First-principles data

At the DFT (PBE) level, Ge5SiN8 (Pm) (+2% axial strain in the [001] direction) shows a calculated Eg^dir of 2.133 eV.
According to DFT (r2SCAN), HfTiO4 (hafnium titanate) (P-4m2) has a calculated Eg^dir of 2.975 eV.